Simulation summary

MoSSe, 2D sheet by HSE -> theoretical E$_{g}$ 2.26 eV